Crystal  Symmetry  System  Method  Remark  a_iso(⁹¹Zr) [MHz]
m-ZrO2  -  substitutional fluorine on the oxygen site complexed with substitutional fluorine on the oxygen site (F_{O}–F_{O}), charge +1, spin 1/2, on the O site with 3 Zr at a mean 2.09 Å and the O site with 3 Zr at a mean 2.09 Å, about C1 symmetry, nucleus: Zr with 7 O at 2.07 to 2.30 Å, 3.33 Å from the atom with the most spin  PBEsol on HSE06 geometries  hardly checked against measurements for such a metal; much of the isotropic part may be the PAW potential's error; the isotropic part is numerically unsure by about 3 MHz; the orbital term is left out, and may be large; the isotropic part lacks core polarization  8.41
ordered Hf0.5Zr0.5O2  Pc  substitutional gallium on the hafnium site complexed with substitutional tantalum on the hafnium site (Ga_{Hf}–Ta_{Hf}), polar orthorhombic phase, Hf and Zr in alternate (001) planes, charge -1, spin 1/2, about C1 symmetry, nucleus: Zr with 7 O at 2.08 to 2.29 Å, 3.39 Å from the atom with the most spin  r2SCAN on HSE06 geometries  hardly checked against measurements for such a metal; the isotropic part is numerically unsure by about 3 MHz; the isotropic part lacks core polarization; in a test radical the isotropic part was over 25% off the all-electron value  -3.54
baddeleyite-type HfO2  -  substitutional lanthanum on the hafnium site complexed with substitutional zirconium on the hafnium site (La_{Hf}–Zr_{Hf}), charge +2, spin 3/2, about C1 symmetry, nucleus: Zr with 7 O at 2.05 to 2.19 Å, part of the defect, 7.86 Å from the atom with the most spin  r2SCAN on HSE06 geometries  the isotropic part is numerically unsure by about 3 MHz; the isotropic part lacks core polarization; in a test radical the isotropic part was over 25% off the all-electron value  4.22